First-principles data

a-InGaZnO4, O atom (bonded to 1 Ga and 2 Zn; to 2 Ga and 2 Zn without the defect; 3.12 Å from the defect) at an O vacancy (charge 0; the missing O was bonded to 1 In, 1 Ga and 2 Zn; nearest metals Ga at 1.8 Å, In at 2.3 Å, Zn at 2.5 Å, Zn at 2.5 Å and Zn at 3.2 Å) / r2SCAN (remark: not checked against measurements; a learned potential made the glass; with the core hole its sign may differ) / O 1s BE shift (initial state only) vs. mean O BE of the defect-free film: -0.08 eV / defect-induced initial-state shift in the O 1s binding energy of the same atom: -0.25 eV